DFT results

At the r²SCAN level, tetragonal GaTi₂ (I4/mmm) shows a basal-plane ρλ of 10.79 10⁻¹⁶ Ω m² and a c-axis resistivity–mean free path product of 72.16 10⁻¹⁶ Ω m².
According to PBEsol, CaCu2Al3 (P6/mmm) has a basal-plane ρλ of 14.28 10⁻¹⁶ Ω m², a c-axis resistivity–mean free path product of 14.79 10⁻¹⁶ Ω m², a Poisson's ratio (Voigt–Reuss–Hill average) of 0.207, a longitudinal sound speed in the polycrystalline material of 6.503 km s⁻¹, a transverse elastic wave velocity in the polycrystal of 3.952 km s⁻¹ and a Debye temperature from elastic constants of 508.3 K.
According to PBEsol, hexagonal Ag₂B (P6₃/mmc) has a basal-plane ρλ of 8.915 10⁻¹⁶ Ω m², a c-axis resistivity–mean free path product of 8.467 10⁻¹⁶ Ω m², a Poisson's ratio (Voigt–Reuss–Hill average) of 0.364, a longitudinal sound speed in the polycrystalline material of 4.431 km s⁻¹, a transverse elastic wave velocity in the polycrystal of 2.050 km s⁻¹ and a Debye temperature from elastic constants of 287.4 K.
According to PBEsol, tetragonal ScYSb (P4/nmm) has a basal-plane ρλ of 14.18 10⁻¹⁶ Ω m², a c-axis resistivity–mean free path product of 67.02 10⁻¹⁶ Ω m², a Poisson's ratio (Voigt–Reuss–Hill average) of 0.254, a longitudinal sound speed in the polycrystalline material of 4.881 km s⁻¹, a transverse elastic wave velocity in the polycrystal of 2.805 km s⁻¹ and a Debye temperature from elastic constants of 318.3 K.
According to r²SCAN, WO2 (Fm-3m) (-1% biaxial strain in the (001) plane) has a basal-plane ρλ of 6.745 10⁻¹⁶ Ω m², a c-axis resistivity–mean free path product of 6.616 10⁻¹⁶ Ω m², a strain energy of -0.661 meV per atom and a direction-averaged in-plane stress σip (positive for tension) of 0.423 GPa.
At the r²SCAN level, trigonal MoWNb (P3m1) shows a basal-plane ρλ of 8.029 10⁻¹⁶ Ω m² and a c-axis resistivity–mean free path product of 7.838 10⁻¹⁶ Ω m².
According to PBEsol, ScLiGa2 (R-3m) (on the lattice of ScCuGa2) has a basal-plane ρλ of 15.53 10⁻¹⁶ Ω m² and a c-axis resistivity–mean free path product of 13.73 10⁻¹⁶ Ω m².
According to PBEsol, tetragonal RuHf₂Ta₂ (I4/mmm) has a basal-plane ρλ of 6.583 10⁻¹⁶ Ω m², a Poisson's ratio (Voigt–Reuss–Hill average) of 0.321, a longitudinal sound speed in the polycrystalline material of 4.015 km s⁻¹, a transverse elastic wave velocity in the polycrystal of 2.060 km s⁻¹ and a Debye temperature from elastic constants of 261.3 K.